formula; space group; theory; remark; ΔE_mix vs. Fm3̄m TiN and Fm3̄m HfN [meV/atom]
Hf₃TiN₄; Pm3̄m; revPBE; doubtful: it includes the strain energy of another functional's geometry; 10.62